Compound; System; Theory; Remark; log10(R_Cu(111)/R_SiOCH) for uptake at 150 °C; log10(R_Cu(111)/R_SiOCH) for uptake at 250 °C; log10(R_Cu(111)/R_SiOCH) for uptake at 350 °C
bare Cu(111) vs. methylated a-SiO2 as a SiOCH model (2.8 nm⁻² Si-CH3, 1.4 nm⁻² OH); "initial uptake of RuO4 after the inhibitor 1,2,4-triazole (100 Pa; a layer with a one-molecule gap in each cell wherever it stays), precursor at 10 Pa"; transition-state theory on optB88-vdW//r2SCAN+rVV10 (no better than guessing on published processes); "r2SCAN+rVV10 missed its lab check on sticking probabilities; first steps on ideal surfaces, not a film's selectivity; one patch of a glass that a learned potential made; the slab may have a lower form; this approach missed its lab check on selectivity; uptake on Cu(111) may be too high; uptake on SiOCH may be too low"; 12.0; 10.5; 9.5